Computed values

Crystal  System  Method  Remark  Result
a free-standing (010) film of 6 cation layers cut from polar orthorhombic (Pca21) Hf0.5Zr0.5O2  polar axis c, Hf and Zr in alternate planes, with 1 × (3 O replaced by 2 N) on each face per 27 Å² cell  one-shot HSE06 on r2SCAN+rVV10 orbitals and geometries  not checked against measurements; the k-mesh can miss a band edge  bulk-referenced EA on the higher-vacuum-level side of the slab 2.38 eV; bulk-referenced electron affinity (lower-vacuum-level side) 0.99 eV
a free-standing (111) film of 5 cation layers cut from monoclinic (P21/c) HfO2  with 1 HF taken up on each face per 49 Å² cell  one-shot HSE06 on r2SCAN+rVV10 orbitals and geometries  not checked against measurements; sensitive to the arrangement of H; the k-mesh can miss a band edge  electron affinity from the bulk CBM, averaged over both surfaces 2.71 eV